DFT results

gaseous SiH3Cl⁺, doublet, cation of: chlorosilane by ωB97X-D3(BJ) => ∠(H–Si–H)_max 124 deg